According to r²SCAN, the (100) surface of ScHfTi2Sb2 (I4mm) (5.9 Å film) has an average distance from each atom to its closest neighbor of 2.823 angstrom, a slab thickness d between the centres of the outermost atoms of 4.269 angstrom and a separation of the closest pair of atoms of 2.700 angstrom.
At the GGA-PBEsol level, a SnGe2SeTe2(010) slab (Cm, no. 8) (8.4 Å thick film) (remark: doubtful: the k-mesh, or the interpolation on it, may be too coarse) shows an average distance from each atom to its closest neighbor of 2.767 angstrom, a slab thickness d between the centres of the outermost atoms of 6.670 angstrom and a separation of the closest pair of atoms of 2.629 angstrom.
At the r²SCAN level, a MnY6As2(10-10) slab (P-62m, no. 189) (20.2 Å thick film) shows an average distance from each atom to its closest neighbor of 2.994 angstrom, a slab thickness d between the centres of the outermost atoms of 18.95 angstrom and a separation of the closest pair of atoms of 2.897 angstrom.
According to GGA-PBEsol, a (100) film of KAuBr3 (about 11 Å thick (on the ordered crystal's own axes), with Cl for the outermost Br) has an average distance from each atom to its closest neighbor of 2.585 angstrom and a geometric thickness (center to center of the outermost atoms) of 10.24 angstrom.